Simulation summary

A Ta dopant on an Os site in monoclinic OsRb2F2Br4 (C2/m) (1 in 4) was studied in DFT (PBEsol) (remark: doubtful), where its calculated largest gap near EF equals 0.468 eV.

Within SevenNet-l3i5 (machine-learned potential), the cubic BiNa2Cs (110) surface (Fm-3m) (11.5 Å film) (remark: doubtful: the cells may differ in a second way, such as a distortion that only some of them made, so their differences needn't come from the stated change) is found to have a specific surface energy of -0.1 J/m^2.

orthorhombic Pt18Ge11As (Amm2) was studied in DFT (r2SCAN), where its near-Fermi-level density of states (DOS, window half-width ≈ 0.4 eV) equals 0.373 states/eV per atom.

A Sb dopant on a Sn site in trigonal PtSnSe4 (P-3m1) (1 in 4) was studied in rev-vdW-DF2, where its substitution energy equals 0.6 eV.